Task: estimate the HISS result for a nitrogen dangling bond with two Si neighbours and one Al neighbour plus an added F atom, near the interface of Si₃N₄ grown on the polar faces of Al₀.₂₅Ga₀.₇₅N (1.1 Å deep in a-Si₃N₄ beyond interface no. 1 (metal-polar Al₀.₂₅Ga₀.₇₅N(0001))) (remark: one site in one model; shallow levels aren't counted; a lower structure may be missing; the passivant doesn't stay bonded at the defect; the defect moves or rebonds away from this site; a nearby site is lower; a lower state of another sort isn't counted).
Answer: thermodynamically stable charge state for EF at the Al₀.₂₅Ga₀.₇₅N valence band maximum 0.00 e and thermodynamically stable charge state at EF = E_CBM in Al₀.₂₅Ga₀.₇₅N -2 e

Task: estimate the HISS result for N-on-O substitution near the SiO₂/polar Al₀.₂₅Ga₀.₇₅N interfaces (5.6 Å inside a-SiO₂, from interface 1, the metal face (0001) of Al₀.₂₅Ga₀.₇₅N against SiO₂, at a 2-fold Si-coordinated site) (remark: one site in one model; shallow levels aren't counted).
Answer: thermodynamically stable charge state for EF at the Al₀.₂₅Ga₀.₇₅N valence band maximum 1 e and thermodynamically stable charge state at EF = E_CBM in Al₀.₂₅Ga₀.₇₅N -1 e